First-principles data

(110)-oriented body-centered cubic niobium surface, 13.9 Å film | DFT-PBEsol | average DOS within approximately ±0.2 eV of the Fermi level 1.369 states/eV per atom